| formula | symmetry | case | functional | remark | result |
|---|---|---|---|---|---|
| MoOI4 adsorbed on Si-terminated Mo5Si3(110) | - | - | optB88-vdW//rev-vdW-DF2 | the same calculation in rev-vdW-DF2 missed its lab check; some starts fell apart, so it may be short-lived | adsorption energy (negative values indicate binding) -4.41 eV; reaction energy to form it from solid molybdenum and gaseous HI, H2O and H2 -5.74 eV |
| wurtzite GaN with Sc on 16.7% of the cation sites | - | (0001) film at -1% biaxial strain, one quasi-random Ga40Sc8N48 cell, uniform polarization reversal through the layered hexagonal structure | DFT (PBEsol) | not checked against measurements | ferroelectric switching barrier 480.8 meV per formula unit; E_reversed − E_initial (dopants fixed in place) 0.4 meV per formula unit |
| CH3CH(CH)CH3* dissociation to CH3CH(C)CH3* + H* on the CoAl(110) surface exposing both Al and Co | - | - | r2SCAN+rVV10//rev-vdW-DF2 | not checked against measurements; the slab's lower magnetic state isn't used | reaction energy relative to isolated adsorbed species, without coadsorbate interactions -0.76 eV |
| ZrZn22 | Fd-3m | - | rev-vdW-DF2 | - | maximum phonon frequency without non-analytical term correction (NAC) 270 cm-1; ZPE 0.022 eV/atom; vibrational entropy S_vib(298 K), per mol f.u. 976.2 J/(mol K) |
| Si52N56H16 supercell representing Si-rich amorphous SiN:H with 13 at% H | - | reaction Si-N + HF → Si-F + H-N of one molecule with one Si-N bond, one representative bond, length 1.71 Å, reacting Si center with 1 H and 3 N neighbors, departing N with 3 Si at 115° and 118° relative to the bond | PBE0-D3(BJ) on r2SCAN+rVV10 geometries | the glass is a bond-switching model | theoretical band gap E_g at Γ of the pristine host (no molecule present) 4.09 eV; theoretical supercell band gap at Γ with the unreacted molecule nearby 4.06 eV |
| Ba (barium) | Im-3m, No. 229 | DFT-r2SCAN optimised crystal structure | r2SCAN + SOC + Boltzmann transport with a constant relaxation time | the same calculation in r2SCAN missed its lab check on Hall coefficients for a constant mean free path; the structure isn't fully relaxed | ordinary R_H (295 K, B → 0) 7.68 ×10⁻¹⁰ m³/C |
| third transition state in the aqueous cleavage of the Si-N bond of Si(NHSiH3)(OSiH3)(OH)-NHSiH3 (a cluster model of silicon oxynitride) by OH⁻ | - | 3 further explicit waters, etchant at 1 mol/L, associative path; at this point: Si-N breaks | B3LYP-D4/C-PCM | - | Si–N distance to the leaving group 2.433 Å; unsigned wavenumber of the imaginary mode 113 cm-1 |
| elementary step SiCl2N(CH3)2(ad) → N(CH3)2(ad) + SiCl2(ad) on TiSi(210) terminated by Si atoms (axis order b < c < a) | - | - | RPBE//rev-vdW-DF2 | not checked against measurements | reaction energy relative to isolated adsorbed species, without coadsorbate interactions 0.45 eV |
| SiMe2(NMe2)2 adsorbed on TiN(111), with a full layer of O in the places of the next N, and H on one O in three | - | 1.08 intact molecules per nm² | rev-vdW-DF2 | not checked against measurements; an idealized termination; at best metastable, as a reacted form is lower in r2SCAN+rVV10 | E_ads (negative for stable adsorption) -1.09 eV |
| otherwise H-terminated 4H-SiC(000-1) with bilayer steps | - | reaction C2H2(g) → C2H2* (addition to dangling bonds; one C atom bonds to each site) at an atom of a step's edge and a top atom bonded to it (bare Si and bare C), 2.62 nm² slab cell | r2SCAN+rVV10 | this method missed its lab check on barriers | activation barrier from the adsorbed state 0.16 eV; transition-state energy relative to the separated reactants -0.22 eV; reverse barrier height E_b,rev 2.60 eV; maximum uphill energy along the reaction pathway, from any state to any later one 0.16 eV |
| hydroxylated monoclinic ZrO2(-111), with 4.5 bridging OH per nm² | - | MoO2Cl2 adsorbed on a full inhibitor layer of butanethiol (bound by BuSH + OH* → C4H9S* + H2O; 3.0 per nm²), less one molecule per cell,, 1.33 nm² cell | ωB97M-V//r2SCAN+rVV10 | not checked against measurements | ΔE_ads for the molecularly adsorbed state (negative = stable) -2.54 eV |
| Ni3Sn-type La3Al | P63/mmc | r2SCAN structure | LAK + Boltzmann transport with a constant relaxation time | the same calculation in r2SCAN missed its lab check on Hall coefficients for a constant mean free path; a component's sign depends on the scattering that is assumed | ordinary R_H (B ∥ a, B → 0, 295 K) 0.242 ×10⁻¹⁰ m³/C; low-field ordinary Hall coefficient R_H at 295 K for B ∥ c -2.99 ×10⁻¹⁰ m³/C; directionally averaged low-field Hall coefficient R_0 at T = 295 K -0.834 ×10⁻¹⁰ m³/C |
| diamond cubic silicon | - | bismuth on a lattice site, most stable configuration of each charge state | DD-r2SCAN | - | principal value of the isotropic elastic dipole tensor, P, for q = 0 (positive = expansive) 8.4 eV |
| B2 PdIn | - | - | r2SCAN + Boltzmann transport with electron-phonon scattering | this method missed its lab check on Hall coefficients for a constant mean free path | ordinary R_H (295 K, B → 0) 0.687 ×10⁻¹⁰ m³/C; 295 K carrier Hall mobility (phonon scattering only) 6.7 cm2/V·s |
| Be-substituted GaN (P63mc, Ga-site dopant fraction 6.25%, dopant concentration 2.7×10²¹ cm⁻³) | - | regularly spaced neutral dopants, constrained to the pristine r2SCAN cell, no SO coupling | LAK on r2SCAN geometries | not checked against measurements | rigid-band Fermi energy measured downward from the valence band edge of the dopant-free host at matched hole density 0.266 eV; rigid-band DOS at E_F of the host at the same p-type carrier concentration 1.6e+22 per eV per cm³ |
| Si in place of one Ti atom 1.0 Å below the Si-terminated C49-TiSi2(021) surface | - | axes a < c < b | r2SCAN+rVV10 on rescaled rev-vdW-DF2 geometries | the same calculation in rev-vdW-DF2 missed its lab check on pure metals; the real surface would probably be partly covered by its own adatoms | substitutional energy of Si at the Ti site (μ_Si and μ_Ti from the pure solids) 3.03 eV |
| the aqueous conversion of [Ru(C4H5O6)(H2O)4]²⁺ (octahedral, doublet, ligand bound by 1 alcohol O and 1 carboxyl O, protonated at alcohol O and carboxyl O ×2) to [Ru(C4H5O6)(H2O)4]²⁺ (octahedral, doublet, ligand bound by 1 alcohol OH and 1 carboxyl O, protonated at alcohol O, carboxyl O and coordinated alcohol O) | - | ligand, in any protonation state: L-tartrate | r2SCAN-D4/SMD//B3LYP-D4 with no outer waters | not checked against measurements | standard Gibbs energy change at 25 °C 11.9 kJ/mol |
| Ru (0001), bare | - | reaction Hf(NMe2)4 → Hf(NMe2)3* + NMe2* (Hf(NMe2)4 = tetrakis(dimethylamido)hafnium) at a full inhibitor layer of 2,2,6,6-tetramethyl-3,5-heptanedione (enol) (bound by Hthd → C11H19O2* + ½ H2; 1.9 per nm²), 1.57 nm² surface unit cell, gas-phase pressure of 10 Pa | transition-state theory on optB88-vdW//r2SCAN+rVV10 | not checked against measurements; from a constrained structure, not a true saddle; the final products' energy is unknown; with estimated vibrations | log10 of the net rate per site in s⁻¹ at 150 °C, for this reaction in the absence of competing ones -56.8; log10 of the net rate per site in s⁻¹ at 250 °C, for this reaction in the absence of competing ones -47.3; log10 of the net rate per site in s⁻¹ at 350 °C, for this reaction in the absence of competing ones -40.7 |
| LiNbO3 (lithium niobate) | R3c, No. 161 | LiNbO3 structure, under uniaxial compressive stress along [10-10] | HSE06 on r2SCAN geometries | past the first instability in r2SCAN; on a coarse k-mesh that may miss the band edges | band gap at the r2SCAN maximum stress 3.48 eV |
| alpha-quartz SiO2 | P3221 | Te on O's site, net spin 2 μB at charge +2 and 1 μB at charge +1, in a metastable form at charge +1 | r2SCAN meta-GGA | such energies were too low in their lab check | vertical transition energy for radiative electron capture, initial charge state +2 4.01 eV; vertical photoionization energy for hole emission from charge state +2 2.59 eV |
| m-HfO2(001) on a-SiO2 | - | O atom (bonded to 1 H at 0.97 Å and 2 Hf at 2.12 to 2.15 Å; bonded to the added H; 0.6 Å into the monoclinic HfO2 from the interface) at an O vacancy with added 2 H (charge +2; 0.9 Å into the monoclinic HfO2 from the interface) in a stack | PBEsol ΔSCF on HSE06 geometries | atoms' shifts narrowly missed their lab check; one small model of the interface | ΔBE (O 1s, same atom, with defect minus without) 2.84 eV; ΔE_B^initial(O 1s) vs. the same atom without the defect 2.05 eV; final-state (screening) contribution to the O 1s binding energy shift relative to the same atom in the defect-free structure 0.79 eV |
| bare α-Al2O3(0001) | - | ordered monolayer of the alcohol C10H5F17O (R-OH → RO* + H*, R = 1H,1H,2H,2H-perfluorodecyl, H* on a surface anion), 3.41 molecules per nm², 2 per cell | rev-vdW-DF2 | - | tail gauche bond count 1 per cell; average number of bonds formed with the substrate 1.5 per molecule; mean d(O_mol–Al_surf) 1.73 Å; distance from the adsorbed molecule's F to the surface Al it is bonded to 2.05 Å |
| Ti in place of one Rh atom 2.2 Å below the Rh(111) surface | - | - | rev-vdW-DF2 | - | h_Ti above the clean-surface top atomic plane -2.08 Å; Ti displacement from the ideal lattice site 0.08 Å; distance from the titanium atom to its nearest rhodium neighbor 2.60 Å; QTAIM charge of Ti 1.41 e; largest atomic displacement in the host lattice 0.04 Å |
| the gas-phase dissociative electron attachment e⁻ + Bi(OMe)3 → Bi(OMe)2⁻ + OCH3 | - | - | CCSD(T)//ωB97X-D3(BJ) | not checked against measurements | thermochemical onset at 0 K 1.33 eV |